Formula, Symmetry, Case, Theory, Remark, Surface energy σ [J/m2]
BaMg6O(AsO4)4, R-3m, (11-20) surface, r²SCAN, -, 0.48
Ti₃IrN(0 1 1), "Cmcm, no. 63", -, r²SCAN, -, 2.25
cerium tetraboride (CeB₄), "P4/mbm, no. 127", (2 0 1) surface, r²SCAN, -, 2.12
Nb2IrAl3, P63/mmc, (21-30) surface, r²SCAN, -, 2.13
RbSr(CO₃)F(112̄0), "P6̄m2, no. 187", -, r²SCAN, -, 0.51
weberite-type Ba₂U₂O₇(1 0 0), -, -, r²SCAN, may be polar, 1.04
polonium(IV) oxide (PoO₂), "Pbca, no. 61", (0 0 1) surface, r²SCAN, -, 0.47
barium gadolinium tantalum oxide (Ba₂GdTaO₆), "I4/m, no. 87", (1 2 1) surface, r²SCAN, -, 1.31
Gd₃Pt₄Zn₄(1 2 1), "Immm, no. 71", -, r²SCAN, -, 1.16
DyTaN2, Pnma, (011) surface, r²SCAN, -, 1.96
Ba₄Zr₃TiO₁₂(1 1 2), "Im3̄m, no. 229", -, r²SCAN+rVV10, -, 1.56
Pb₄Hf₃TiO₁₂(1 0 0), "Pm, no. 6", -, r²SCAN, -, 1.00